Computed values

r2SCAN ΔSCF predicts that a Zn atom (neighbours O at 1.91, 1.98, 2.00 and 2.10 Å; nearest metal In at 3.00 Å) in a-In–Ga–Zn–O with cation ratio In:Ga:Zn = 10:1:1 (defect-free, quenched sample 7) (remark: not checked against measurements; a learned potential made the glass) has a Zn 2p chemical shift in binding energy, referenced to the average of all Zn sites in the defect-free film of 0.05 eV. DD-r2SCAN predicts that the lithium-tin pair (Li_Zn–Sn_In) in InGaZnO4 [P2/m] (with its cations ordered, on the In site with 6 O neighbours at a mean 2.19 Å, net spin 2 μB at charge +2 and 1 μB at charge +1) (remark: the pair isn't bound at some charges) has a (+2/+1) CTL above the VBM of 0.58 eV and a (+2/+1) CTL below the CBM of 3.50 eV. DFT (PBEsol) predicts that an ordered alloy with Ti on 1 of 16 Ge sites in Ge [Fd-3m] (neutral Ge15Ti cell of symmetry F-43m, in shear on (111) along [11-2], other stresses relaxed) (remark: not checked against measurements; the structure may change to another form before the highest stress; the unstrained cell is only metastable, so the peak may mark the guest's rearrangement and not the crystal's failure; earlier instabilities weren't tested) has an engineering shear strain at peak shear stress of 28 % and a Δτ_ideal/τ_ideal(pure host) of -29.0 %. rev-vdW-DF2 gives the HCl adsorbate on the Al termination of θ-CuAl2(001) with an existing hydrogen adlayer of 19.2 atoms nm⁻² (1.46 nm² cell) (remark: this method missed its lab check on clean surfaces) an adsorbate binding energy (negative = attractive) of -0.16 eV. r2SCAN meta-GGA gives S on O's site next to interstitial H in α-quartz SiO2 [P3221] (in its lowest form at each charge) (remark: not checked against measurements) a lowest principal value of the defect elastic dipole, q = -1, Fermi energy at the valence-band maximum (expansion positive) of 6.3 eV, an intermediate principal value of the force dipole tensor (elastic dipole, positive for dilation of the crystal) in the -1 charge state, EF at the valence band top of 8.3 eV and a most positive principal value of the elastic dipole tensor for charge state -1, Fermi level pinned at the VBM (positive for an expansive defect) of 11.2 eV. r2SCAN+rVV10 on rev-vdW-DF2 geometries predicts that an ordered monolayer of the phosphonic acid C12H24F3O3P (R-PO(OH)2 → RPO3H* + H*, R = 12,12,12-trifluorododecyl, H* on a surface anion) on bare GaN(10-10) (remark: not checked against measurements; a small difference, which magnifies errors; at one density or more, protons moved, so the layer isn't quite the equation's product) has an energy change per molecule added on taking the packing density from 2.43 to 3.04 per nm² (negative if energy is released) of -6.8 eV and an energy change per molecule added on taking the packing density from 3.04 to 4.06 per nm² (negative if energy is released) of -2.7 eV. PBEsol on rescaled r2SCAN geometries predicts that a suspended (110)-oriented film, 1.19 nm in thickness, of ScAl [Pm-3m] (5 atomic layers, 300 K, current along [1-10]) (remark: not checked against measurements) has a G_ball/W of 5.57 G₀/nm, an area-specific ballistic conductance G_bal/A of 0.365 ×10¹⁵ S/m², a bulk-normalized ballistic conductance per area of 0.957 and a conductivity normalised by its bulk value at the same constant τ of 0.696. r2SCAN ΔSCF on r2SCAN+rVV10 geometries gives an N atom (bonded to 2 C and Si, and to Hf of the surface) of intact adsorbed SiMe3(NMe2) on fluorinated (001)-oriented m-HfO2 slab with 7.6 bridge-bonded F atoms per nm² (coverage 0.95 per nm²) (remark: not checked against measurements; one of several forms of this termination; the surface is metastable, as it has a lower form) a binding-energy offset of the N 1s XPS peak from that of N bonded to 2 C and one Si in gas-phase N-(trimethylsilyl)dimethylamine of 0.90 eV, an initial-state term of the nitrogen 1s core-level shift (CLS), taking nitrogen bonded to 2 C and Si in an isolated (CH₃)₃SiN(CH₃)₂ molecule as zero of 2.31 eV and a N 1s final-state shift relative to N bonded to 2 C and Si in gas-phase DMATMS of -1.41 eV. HISS predicts that interstitial H in zinc-blende GaP [F-43m] (net spin 0 μB at charge +1 and 1 μB at charge 0, in a metastable form at charge +1) (remark: one charge is never the lowest (negative U); from an extrapolated curve; such barriers missed their lab check, and real ones can be far lower) has a classical electron trapping barrier from configuration-coordinate potential energy curves, defect charge +1 before capture of 0.32 eV. B2GP-PLYP-D3(BJ)//ωB97X-D3(BJ) predicts that ZrCl3(hfac)(g) → ZrCl3(g) + hfac(g) (hfac: hexafluoroacetylacetonato) (remark: not checked against measurements) has a bond dissociation energy at 0 K of 5.37 eV. transition-state theory on rev-vdW-DF2 with r2SCAN+rVV10's prefactor gives a single chlorine adatom on a bare ZrN(100) surface (remark: the same calculation in r2SCAN+rVV10 missed its lab check on barriers; the saddle is unconfirmed; the program warned about an electronic state; only a scale, as the barrier is under 3 kT) a per-path rate constant for hopping in the lowest-barrier direction at 400 °C of 7.1e+10 s⁻¹. r2SCAN meta-GGA gives a V_O–F pair near the monoclinic HfO2(001)/amorphous SiO2 heterointerface (0.8 Å into the monoclinic HfO2 from interface 2) (remark: one site in one model; a lower state of another sort isn't counted; not checked against measurements) a binding energy (positive if bound) relative to interstitial F 3.4 Å into the monoclinic HfO2 (Fermi level at the VBM of monoclinic HfO2) of 4.04 eV and a binding energy (positive if bound) relative to interstitial F 3.4 Å into the monoclinic HfO2 (Fermi level at mid-gap of monoclinic HfO2) of 4.04 eV.